crystal; space group; system; theory; remark; result
Ba2CaAu3Sn4; P-4m2; neutral Ba interstitial, 30-atom cell; WC; -; density of states within about 0.4 eV of the Fermi energy 0.423 states/eV per atom
Ta2WN3; P3, No. 143; Hf atom occupying a W lattice site, sublattice concentration 1/6; HSE06; -; density of states within about 0.4 eV of the Fermi energy 0.255 states/eV per atom
RhBiS2; R-3m, No. 166; Cl atom occupying a S lattice site, sublattice concentration 1/14; PBEsol; -; density of states within about 0.4 eV of the Fermi energy 0.242 states/eV per atom
SrIr4Ga2Ge4; I-42m; -; r2SCAN+SOC; -; density of states within about 0.4 eV of the Fermi energy 0.203 states/eV per atom
CaCuSb; P63/mmc, No. 194; Bi atom occupying a Ca lattice site, sublattice concentration 1/8; HSE06; -; density of states within about 0.4 eV of the Fermi energy 0.191 states/eV per atom
Sc6Bi3Te2S; C2/m, No. 12; -; PBEsol; -; "density of states within about 0.4 eV of the Fermi energy 0.536 states/eV per atom; Voigt–Reuss–Hill shear modulus 37.44 GPa; Young's modulus (Voigt–Reuss–Hill average) 95.50 GPa; highest zone-center phonon frequency of the computed cell 294.4 1/cm; energy of mixing ΔE_mix (reference states: Sc2BiTe and Sc2BiS, both in space group R-3m) 13.84 meV per atom; polycrystalline Poisson's ratio ν (Hill average) 0.276"
enargite-type Cu3SbS4; -; Al atom occupying a Cu lattice site (site 2 of 2), sublattice concentration 1/12; HISS; -; density of states within about 0.4 eV of the Fermi energy 0.052 states/eV per atom
HfZrSbAs; P-3m1, No. 164; neutral Hf antisite on the Sb site, 32 atoms/cell; PBEsol; -; density of states within about 0.4 eV of the Fermi energy 0.487 states/eV per atom
half-Heusler MgPtSn; -; neutral Pt antisite on the Sn site, 24 atoms/cell; mBEEF; -; density of states within about 0.4 eV of the Fermi energy 0.441 states/eV per atom
AuAg12Sn3; Amm2, No. 38; neutral Sn antisite on the Ag site (site 6 of 7), 32 atoms/cell; r²SCAN; -; density of states within about 0.4 eV of the Fermi energy 0.268 states/eV per atom
LiCa4Sc3; Cmmm, No. 65; -; r²SCAN; -; "density of states within about 0.4 eV of the Fermi energy 1.575 states/eV per atom; Voigt–Reuss–Hill shear modulus 7.71 GPa; Young's modulus (Voigt–Reuss–Hill average) 20.99 GPa; highest zone-center phonon frequency of the computed cell 259.5 1/cm; polycrystalline Poisson's ratio ν (Hill average) 0.361; vL (polycrystal) 4.254 km s⁻¹"
Nb3Mo3AgAl; R3, No. 146; -; optB88-vdW; -; density of states within about 0.4 eV of the Fermi energy 1.093 states/eV per atom
In3Ga3N4As2; P3m1, No. 156; -; HSE06; -; density of states within about 0.4 eV of the Fermi energy 0.095 states/eV per atom
La2Pt3Al4Sn; P-4m2, No. 115; -; HSEsol; -; density of states within about 0.4 eV of the Fermi energy 0.479 states/eV per atom
NbWIr2; Pmmm; neutral Ir-on-W antisite, 32-atom cell; MS1; -; density of states within about 0.4 eV of the Fermi energy 0.660 states/eV per atom
Sr2IrGa2; C2/m, No. 12; neutral Sr vacancy defect (next to 5 Ga and 3 Ir), 30 atoms/cell; PBEsol; -; density of states within about 0.4 eV of the Fermi energy 0.664 states/eV per atom
La3Ga4Cl; I4/mcm, No. 140; F atom occupying a Cl lattice site, sublattice concentration 1/4; r2SCAN+rVV10; -; density of states within about 0.4 eV of the Fermi energy 0.344 states/eV per atom
Ca2Fe3RuSi2P2; C2, No. 5; -; mBEEF; -; density of states within about 0.4 eV of the Fermi energy 0.625 states/eV per atom
ScRhGaAl4; P4/mmm, No. 123; neutral Al vacancy defect, 28 atoms/cell; r2SCAN+SOC; -; density of states within about 0.4 eV of the Fermi energy 0.334 states/eV per atom
YMo4Cu3O12; Im-3, No. 204; -; HSE03; -; density of states within about 0.4 eV of the Fermi energy 0.411 states/eV per atom
Y6As5Bi; C2/m, No. 12; neutral O interstitial, 36 atoms/cell; HSE06; -; density of states within about 0.4 eV of the Fermi energy 0.070 states/eV per atom
VMoO5; Cm; Se substituting for O (next to 1 Mo), 1 in 20; rev-vdW-DF2; -; density of states within about 0.4 eV of the Fermi energy 0.343 states/eV per atom
Ca2AgZn4Ge3; P-4m2, No. 115; neutral Ge vacancy defect (4-fold site), 30 atoms/cell; HSEsol; doubtful: the cell's symmetry or starting geometry may have kept it from a lower structure; density of states within about 0.4 eV of the Fermi energy 0.296 states/eV per atom
Hf6Zr2CN7; Pmmm, No. 47; neutral Hf vacancy defect (site 1 of 4), 32 atoms/cell; TM; -; density of states within about 0.4 eV of the Fermi energy 0.250 states/eV per atom
Sc6BSe5; C2/m, No. 12; -; PBEsol; -; density of states within about 0.4 eV of the Fermi energy 0.421 states/eV per atom
MoW2O8; Amm2, No. 38; N atom occupying an O lattice site (site 2 of 6), x_N = 6.25%; HSE06; -; density of states within about 0.4 eV of the Fermi energy 0.136 states/eV per atom
Zr2VSe6; -; 2D slab; EV93; -; "density of states within about 0.4 eV of the Fermi energy 0.424 states/eV per atom; DOS spin polarization near EF 73.97 %; largest on-site spin moment 1.253 μB"
Y3TaPt12; P4/mmm; -; LDA; -; density of states within about 0.4 eV of the Fermi energy 0.471 states/eV per atom
Mg2In3MnS8; R-3m, No. 166; neutral native S interstitial, 28 atoms/cell; HSE06; -; "density of states within about 0.4 eV of the Fermi energy 0.028 states/eV per atom; DOS spin polarization near EF 85.80 %; total magnetic moment per cell 8 μB; largest on-site spin moment 3.997 μB"
La4SnAsS2; P2/m; Pb substituting for As, 1 in 4; LDA; -; density of states within about 0.4 eV of the Fermi energy 0.355 states/eV per atom
perovskite Ti3AlC; -; Mg atom occupying an Al lattice site, sublattice concentration 1/8; r2SCAN+SOC; -; density of states within about 0.4 eV of the Fermi energy 0.616 states/eV per atom
γ-Ti3O5; C2/c, No. 15; Li atom occupying a Ti lattice site (site 2 of 2), sublattice concentration 1/12; PBEsol; -; density of states within about 0.4 eV of the Fermi energy 0.575 states/eV per atom